MACE-MPA-0 (machine-learned potential) run on ScGaAlInO6 (space group R3), Si substituting for Al, 1 in 4 finished: energy of substitution = 1.23 eV
r²SCAN run on AgCu(001) surface (space group C2/m, no. 12), t_film = 17.2 Å finished: electron work function = 4.30 eV